DFT results

| formula | system | theory | remark | result |
|---|---|---|---|---|
| amorphous In-Ga oxide (In:Ga = 1:2) | Ga atom (bonded to 4 O; 3.02 Å from the defect) at interstitial H (charge +1; as a hydroxyl; nearest metals Ga at 2.3 Å, Ga at 2.4 Å, In at 2.8 Å, Ga at 3.0 Å and Ga at 3.0 Å) | HSE06 on r2SCAN geometries | such values missed their lab check; a learned potential made the glass | ⁷¹Ga C_Q -11.2 MHz |
| a-InGaO (In:Ga = 1:5) | Ga atom (bonded to 4 O at 1.81 to 1.91 Å), pristine, quenched model 4 | HSE06 on r2SCAN geometries | such values missed their lab check; a learned potential made the glass | ⁷¹Ga C_Q -22.9 MHz |
| non-crystalline Ga2O3 | Ga atom (with a share of the trapped electrons; neighbours O at 1.90 and 1.95 Å; H at 1.68 Å; nearest metal Ga at 2.47 Å; 1.2 Å from the defect) at an O vacancy with one H 2.4 Å away (charge -1; as H on metal; the missing O was bonded to 4 Ga; the metals nearest to the vacant site are Ga at 1.2 Å, Ga at 1.5 Å, Ga at 3.2 Å, Ga at 3.4 Å and Ga at 3.4 Å) | HSE06 on r2SCAN geometries | such values missed their lab check; a learned potential made the glass; metals trap two of the electrons | ⁷¹Ga C_Q -26.9 MHz; asymmetry parameter of the nuclear quadrupole interaction 0.75 |
| amorphous In-Ga-Zn oxide (In:Ga:Zn = 1:4:1) | Ga atom (bonded to 5 O at 1.85 to 2.00 Å), defect-free, quenched sample 4 | HSE06 on r2SCAN geometries | such values missed their lab check; a learned potential made the glass | ⁷¹Ga C_Q -7.9 MHz |
| amorphous Ga-Zn oxide (Ga:Zn = 5:1) | Ga atom (bonded to 6 O at 1.89 to 2.19 Å) (the lower in coupling of 2 such), defect-free, quenched sample 6 | r2SCAN | such values missed their lab check; a learned potential made the glass | ⁷¹Ga C_Q -19.4 MHz; asymmetry parameter of the nuclear quadrupole interaction 0.77 |
| a-In–Ga–Zn–O with cation ratio In:Ga:Zn = 10:1:1 | Ga atom (bonded to 5 O; 3.99 Å from the defect) at an O vacancy with one H 3.6 Å away (charge -1; as H on metal; the missing O was bonded to 3 In and 1 Zn; the metals nearest to the vacant site are In at 1.7 Å, In at 2.0 Å, In at 2.3 Å, In at 3.5 Å and In at 3.9 Å) | HSE06 on r2SCAN geometries | such values missed their lab check; a learned potential made the glass; it may ionize in a larger cell; metals trap two of the electrons, and in HSE06 such forms are almost never as stable as charge +1 | ⁷¹Ga C_Q 16.8 MHz |
| amorphous Ga-Zn oxide (Ga:Zn = 1:1) | Ga atom (bonded to 5 O; to 4 O without the defect; 3.22 Å from the defect) at interstitial H (charge -1; as a hydroxyl; nearest metals Ga at 2.4 Å, Ga at 2.6 Å, Zn at 2.7 Å, Ga at 2.8 Å and Ga at 2.8 Å) | r2SCAN | such values missed their lab check; a learned potential made the glass; metals trap two of the electrons; the sign means little, as η is near 1 | ⁷¹Ga C_Q 17.0 MHz; asymmetry parameter of the nuclear quadrupole interaction 0.94 |
| a-GaZnO (Ga:Zn = 2:1) | Ga atom (neighbours O at 1.83, 1.83, 1.85 and 1.89 Å; nearest metal Ga at 2.85 Å; 3.35 Å from the defect) at interstitial H (charge +1; as a hydroxyl; nearest metals Zn at 2.4 Å, Ga at 2.5 Å, Ga at 2.8 Å, Ga at 2.8 Å and Ga at 2.9 Å) | r2SCAN | such values missed their lab check; a learned potential made the glass; includes a lasting rearrangement of the glass | ⁷¹Ga C_Q 16.4 MHz; asymmetry parameter of the nuclear quadrupole interaction 0.83 |
| amorphous In-Ga-Zn oxide (In:Ga:Zn = 2:1:3) | Ga atom (bonded to 4 O; 2.91 Å from the defect) at interstitial H (charge +1; as a hydroxyl; nearest metals Ga at 2.2 Å, Zn at 2.4 Å, Zn at 2.6 Å, Ga at 2.9 Å and In at 2.9 Å) | HSE06 on r2SCAN geometries | such values missed their lab check; a learned potential made the glass | ⁷¹Ga C_Q 16.7 MHz |
| a-In–Ga–Zn–O with cation ratio In:Ga:Zn = 1:2:1 | Ga atom (bonded to 4 O at 1.83 to 1.89 Å), pristine, quenched model 7 | r2SCAN | such values missed their lab check; a learned potential made the glass | ⁷¹Ga C_Q 9.0 MHz; asymmetry parameter of the nuclear quadrupole interaction 0.71 |
| a-InGaO (In:Ga = 2:1) | Ga atom (bonded to 4 O; 3.91 Å from the defect) at an O vacancy holding two H (charge +2; as one H on metal and a hydroxyl; the missing O was bonded to 1 In and 2 Ga; nearest metals Ga at 1.8 Å, Ga at 2.0 Å, In at 2.6 Å, In at 3.3 Å and In at 3.3 Å) | LAK on r2SCAN geometries | such values missed their lab check; a learned potential made the glass; includes a lasting rearrangement of the glass | ⁷¹Ga C_Q 21.2 MHz |
| a-In–Ga–Zn–O with cation ratio In:Ga:Zn = 3:2:1 | Ga atom (bonded to 5 O at 1.87 to 2.21 Å), pristine, quenched model 4 | r2SCAN | such values missed their lab check; a learned potential made the glass | ⁷¹Ga C_Q 17.2 MHz; asymmetry parameter of the nuclear quadrupole interaction 0.77 |